Computed values

tetragonal SnPb$_{4}$In$_{2}$ (I4/mmm) | r2SCAN+rVV10 | total magnetic moment per atom 0.0 μ_B/atom
tetragonal Ir$_{3}$Zr$_{4}$HfSc$_{2}$ (P4/mbm) | r2SCAN | total magnetic moment per atom 0.0 μ_B/atom
trigonal PbZnBO$_{3}$I (P3) | r2SCAN | total magnetic moment per atom 0.0 μ_B/atom
CaNi2Zn2 (I4/mmm) | r2SCAN | total magnetic moment per atom 0.0 μ_B/atom
monoclinic PdCsSe$_{2}$ (C2/m) | r2SCAN+rVV10 | total magnetic moment per atom 0.0 μ_B/atom
monoclinic CuBiO$_{2}$ (P2$_{1}$/m) | r2SCAN | total magnetic moment per atom 0.0 μ_B/atom
tetragonal BiTh$_{2}$ (I4/mmm) | r2SCAN | total magnetic moment per atom 0.0 μ_B/atom
cubic TaRu$_{2}$Ge (Fm-3m) | PBEsol | total magnetic moment per atom 0.0 μ_B/atom
hexagonal Cd$_{3}$Sr (P6$_{3}$/mmc) | r2SCAN | total magnetic moment per atom 0.0 μ_B/atom
orthorhombic CsSb$_{2}$I$_{5}$Cl$_{2}$ (Fmm2) | r2SCAN+rVV10 | total magnetic moment per atom 0.0 μ_B/atom
β-sodium metagallate | r2SCAN | total magnetic moment per atom 0.0 μ_B/atom
orthorhombic Ta$_{2}$BaS$_{4}$ (Pmm2) | r2SCAN+rVV10 | total magnetic moment per atom 0.0 μ_B/atom
hexagonal Ga$_{2}$ZnY$_{2}$O$_{7}$ (P6$_{3}$mc) | r2SCAN | total magnetic moment per atom 0.0 μ_B/atom
rhombohedral CsGeAs$_{3}$O$_{6}$ (R3) | r2SCAN | total magnetic moment per atom 0.0 μ_B/atom
β-SnSe (Cmcm) | r2SCAN+rVV10 | total magnetic moment per atom 0.0 μ_B/atom
monoclinic Sc$_{2}$KCsO$_{4}$ (Pm) | r2SCAN | total magnetic moment per atom 0.0 μ_B/atom